DFT results

Pd2Si (P-62m, No. 189), Os diffusion by exchange with a vacancy, substitutional on the Pd site, paired with V_Pd | DFT (r2SCAN) | Q_B(Os, TS) from Bader charge analysis -1.01 e | local magnetic moment on Os in the transition state 0 Bohr magnetons | relaxation volume at the saddle point -1.8 Å3 | nearest osmium-silicon distance at the transition state 2.30 Å | nearest osmium-palladium distance at the transition state 2.79 Å
ScAl (Pm-3m), Os migration by the vacancy mechanism, on Al's site, paired with a vacancy of Al | DFT (r2SCAN) | Q_B(Os, TS) from Bader charge analysis -3.79 e | local magnetic moment on Os in the transition state 0 Bohr magnetons | relaxation volume at the saddle point 0.5 Å3 | nearest osmium-aluminum distance at the transition state 2.52 Å | nearest osmium-scandium distance at the transition state 2.73 Å
Re (P63/mmc, No. 194), Os replacing Re at the I_2 fault, (0001) plane, | DFT (r2SCAN) | Bader charge of Os at the site nearest the fault plane -0.51 e | nearest-neighbor distance of Os on the site nearest the fault plane 2.725 Å | osmium Bader net charge away from the fault (bulk-like site) -0.49 e | Os nearest-neighbour distance far from the fault plane 2.718 Å | defect relaxation volume away from the fault, in the bulk-like region -0.8 Å3
Ti3SiC2 (P63/mmc, No. 194), Os substituting for Ti, most favorable crystallographically distinct site | DFT (r2SCAN) | Bader charge on Os -0.08 e | local magnetic moment on Os 0 Bohr magnetons | defect relaxation volume -4.3 Å3 | minimum Os-C distance 2.13 Å | minimum Os-Si distance 2.56 Å